Calculated properties

Q: What does HSE06@PBE give for Hf1 N8 Sn5 (space group F4̄3m)?
A: The theoretical band-gap energy is 1.9 eV.

Q: What does WC give for rock salt LaAs (at a pressure of 2 GPa) (remark: doubtful)?
A: The D(E) averaged from about 0.2 eV below to about 0.2 eV above EF is 0.122 states/eV per atom.

Task: estimate the PBEsol result for Hf1 O6 Pb2 Ti1 (space group Pmm2) (remark: doubtful).
Answer: conduction-band effective mass 1.04 m₀

Task: estimate the PW91 result for cubic antiperovskite Mn₃ZnC (FM state).
Answer: magnetic moment 1.4 Bohr magnetons per atom
When Mn3ZnC (perovskite, Pm-3m) is measured, the saturation moment per atom is 0.948 μB (printed per Mn atom).

Q: What does LDA give for Cs2SnGeCl6 (space group Pm) (remark: doubtful)?
A: The direction-averaged hole mass mh (harmonic mean) is 1.577 m₀.

Task: estimate the LDA result for Br3 Rb1 V1 (space group P6₃/mmc) (in the unit cell of RbVCl₃).
Answer: D(E) averaged from about 0.2 eV below to about 0.2 eV above EF 0.193 states/eV per atom, spin polarization ratio near the Fermi energy 22.73 % and highest spin magnetic moment among all atomic sites 2.057 μB
When unstrained Br3 Rb1 V1 (hexagonal, P63/mmc) is measured, the ordered moment is 1.5 μB (for V, extrapolated to 0 K).

Q: What does TPSS give for Mo1 Re1 (space group P3m1)?
A: The D(E) averaged from about 0.2 eV below to about 0.2 eV above EF is 1.114 states/eV per atom and the mean Fermi velocity ⟨vF⟩ is 3.739 10⁵ m/s.

Task: estimate the PBEsol result for Al1 Ga3 O6 (space group R3) (uniaxial [11̄00] strain of +2.4%, laterally clamped).
Answer: strain-induced change in total energy 6.155 meV atom⁻¹ and uniaxial stress σ (positive in tension) 8.963 GPa

Q: What does PBEsol0 give for cubic diamond (C) (strained +5.4% in shear between [110] and [001])?
A: The theoretical minimum direct energy gap is 6.747 eV.
Experimentally, unstrained C (diamond, Fd-3m) has a smallest direct gap of 7.12 eV (single crystal, 133 K, reflectance).

Task: estimate the mBJ result for Cu4NH (space group P-43m) (+2.4% biaxial strain in the (001) plane, other dimensions held) (remark: doubtful: so small a gap may close between the k-points).
Answer: theoretical band-gap energy 0.1 eV

Q: What does revTPSS give for FePdNi2 (space group P4/mmm)?
A: The D(E) averaged from about 0.2 eV below to about 0.2 eV above EF is 0.718 states/eV per atom, the spin polarization ratio near the Fermi energy is -58.26 % and the highest spin magnetic moment among all atomic sites is 3.044 μB.

Q: What does LDA give for Ge2 Sb1 Te5 Y1 (space group P3m1) (+1.6% uniaxial deformation along [0001])?
A: The strain-induced change in total energy is 1.274 meV atom⁻¹ and the uniaxial stress σ (positive in tension) is 0.962 GPa.